With sX-LDA, we obtain for the (10-10) surface of SrTe (P63/mmc) (11.9 Å film) a valence band maximum below the vacuum level of 5.6 eV.
Calculations on orthorhombic Mg<sub>2</sub>ZnS<sub>2</sub>Se (110) (Cmc2<sub>1</sub>, #36) (18.0 Å film) with r²SCAN+D3(BJ)-ATM+SOC yield a valence band maximum below the vacuum level of 6.6 eV.
Calculations on monoclinic SrCa<sub>4</sub>O<sub>5</sub> (010) (C2/m, #12) (3.4 Å film) with r²SCAN yield a valence band maximum below the vacuum level of 3.8 eV.
Calculations on rhombohedral ZnAlPS (11-20) (R3m, #160) (13.4 Å film) with LDA yield a valence band maximum below the vacuum level of 6.0 eV.
With TASK, we obtain for trigonal RbTlS (11-20) (P3m1, #156) (10.7 Å film) a valence band maximum below the vacuum level of 3.7 eV.
With HISS+SOC, we obtain for a slab model of the (100) surface of KLiS (about 13 Å thick, with Cs for the outermost K) a valence band maximum below the vacuum level of 4.3 eV.
Calculations on the (010) surface of In2Ga3PAs4 (Imm2) (10.2 Å film) with HSE06 yield a valence band maximum below the vacuum level of 5.4 eV.
Calculations on rhombohedral CdSn<sub>3</sub>Se<sub>4</sub> (10-10) (R-3m, #166) (3.6 Å film) with HISS yield a valence band maximum below the vacuum level of 5.0 eV.
With HISS, we obtain for tetragonal NaBTiO<sub>4</sub> (100) (I-4, #82) (12.3 Å film) a valence band maximum below the vacuum level of 6.6 eV.
With PBEsol, we obtain for monoclinic In<sub>2</sub>Al<sub>3</sub>PAs<sub>4</sub> (010) (Cm, #8) (6.1 Å film) a valence band maximum below the vacuum level of 5.3 eV.
Calculations on a neutral Te<sub>Se</sub> center in a sheet of Sb<sub>2</sub>SeTe<sub>2</sub> (20-atom cell) with PBEsol (remark: doubtful) yield a valence band maximum below the vacuum level of 5.1 eV.
With rVV10, we obtain for an ultrathin sheet of monoclinic CaBiBS<sub>4</sub> (C2/m, #12) (2 layers) a valence band maximum below the vacuum level of 6.0 eV.